DFT results

Calculations on the gas-phase dissociative electron attachment e⁻ + C2HF5 → CHF2CF2⁻ + F (parent molecule: pentafluoroethane) with CCSD(T)//ωB97X-D3(BJ) (remark: not checked against measurements) yield a 0 K thermochemical threshold energy of 3.76 eV. With scalar-relativistic r2SCAN, we obtain for an isolated pair of neutral C and Te atoms (lowest electronic state found) a HOMO energy at 1.6 Å of -6.13 eV and a HOMO energy at 1.8 Å of -6.74 eV. Calculations on a surface Ga atom (bonded to 4 O, and to Cl of the adsorbate; 2.1 Å below the adsorbate-free surface's top heavy atom) beside intact adsorbed TiCl4 on bare, unpassivated amorphous InGaZnO4 (adsorption density 0.86 nm⁻²) with r2SCAN ΔSCF on r2SCAN+rVV10 geometries (remark: its lab check passed, but had no case like this; one small patch, and a learned potential made the glass) yield a ΔBE(Ga 2p3/2) vs. the substrate peak of 0.58 eV, a Ga 2p3/2 CLS in the initial-state approximation, relative to the substrate peak of 0.45 eV and a ΔBE_final(Ga 2p3/2) vs. substrate peak of 0.13 eV. With HSE06-D3//r2SCAN+rVV10, we obtain for SiMe3Cl adsorbed on amorphous SiO2 with 4.1 Si-CH3 per nm² (non-dissociative adsorption, θ = 0.69 nm⁻²) (remark: not checked against measurements; one small patch, and a learned potential made the glass) an E_ads (negative for stable adsorption) of -0.57 eV. With r2SCAN+rVV10, we obtain for the reaction SiH2Cl2(g) → SiHCl2* + H* (dissociative adsorption) at two neighbouring top atoms (bare C and bare C) on otherwise H-covered 4H-SiC(000-1) (slab model with a 0.98 nm² lateral cell) (remark: this method missed its lab check on barriers; a spin crossing wasn't calculated) a transition-state energy relative to the adsorbed state of 0.16 eV, a relative energy of the transition state (zero = separated reactants) of -0.22 eV, a reverse barrier of 4.24 eV and an E_a,overall (largest energy increase from any state to a later one) of 0.16 eV. With RPBE//rev-vdW-DF2, we obtain for Co3Si [P63/mmc] a harmonic formation enthalpy at 298 K of -0.222 eV per atom. Calculations on a fluorine interstitial (F_i) in ferroelectric orthorhombic zirconium oxide with r2SCAN with HSE06 band edges (remark: a lower state may be missing; such peaks were too low in GaN) yield a luminescence peak if a centre of charge 0 captures an electron radiatively of 2.55 eV. With B2GP-PLYP-D3(BJ)//ωB97X-D3(BJ), we obtain for the OH⁺ + HfCl2(OH) + 2e⁻ fragmentation channel of gas-phase HfCl2(OH)2 under electron impact (remark: not checked against measurements) a 0 K thermochemical threshold energy of 18.69 eV.